DFT results

We ran HSE06 on orthorhombic PtSnSe in Pca21 and found that its calculated smallest direct gap is 0.902 eV.
We ran HSE12s+SOC on Li2ZnIn2Se4S in Cm and found that its calculated band-gap energy is 2.41 eV.
We ran PBEsol on hexagonal vanadium monoselenide (VSe) in P63/mmc (-2.4% biaxial strain parallel to (0001), zero out-of-plane strain) (remark: not the ground state) and found that its calculated band-gap energy is 0.00 eV.
When Zr2Te3SeCl4 in Cm is calculated with HSE06, the lowest optical phonon frequency at Γ (imaginary shown as negative) is 54.54 1/cm.
We ran HSE03+SOC on tetragonal AgCuZnSiS4 in I-4 and found that its Θ_D (elastic) is 322.5 K.
We ran HSE06 on tetragonal ZrCuGeSi in P4/nmm and found that its bulk modulus K is 131 GPa.
We ran r2SCAN on cubic HfPdCuIn in F-43m and found that its unit-cell edge length a is 6.457 Å, its ρ is 11.43 g cm⁻³ and its average nearest-neighbor distance ⟨d_NN⟩ is 2.796 Å.
When Na2AgCl3 in Immm (-1% biaxial strain in the (001) plane) is calculated with r2SCAN, the lowest optical phonon frequency at Γ (imaginary shown as negative) is 64.12 1/cm.
When tetragonal BaRh2P2 in I4/mmm is calculated with SevenNet-l3i5 (machine-learned potential), the average volume per atom is 20.2 Å³ per atom.
We ran PBEsol on V5Cu in P2/m and found that its average DOS within approximately ±0.4 eV of the Fermi level is 1.185 states/eV per atom and its frequency of the highest optical mode at Γ in the computed cell is 295.5 1/cm.
We ran r2SCAN on orthorhombic ordered Mg0.5Zn0.5O in Pmc21 and found that its ε(0) is 7.0.
We ran r2SCAN on rhombohedral Ti3Te2Se in R32 and found that its ρ is 6.640 g cm⁻³, its average nearest-neighbor distance ⟨d_NN⟩ is 2.712 Å, its unit-cell edge length a is 6.227 Å, its unit-cell parameter c is 10.68 Å and its mean bond length between the Ti site and its 6 nearest neighbours is 2.735 Å.